Calculated properties

| Crystal | Case | Method | Remark | Optical permittivity along a | Optical permittivity along b | Optical permittivity along c |
|---|---|---|---|---|---|---|
| anatase cell of 24 TiO<sub>2</sub> units in which indium replaces 2 of the titanium atoms and 1 oxygen atom is missing | most stable configuration found, fully relaxed cell, orthorhombic Pmm2, parent anatase axes with a ≤ b | PBEsol on r²SCAN+rVV10 geometries | this method missed its lab check | 6.53 | 6.21 | 5.95 |
| MgO (rock salt) | R-3m phase, (111) film, biaxial strain of +2%, a ≤ b ≤ c in pseudocubic notation | PBEsol on r²SCAN+rVV10 geometries | this method missed its lab check | 3.20 | 3.20 | 3.20 |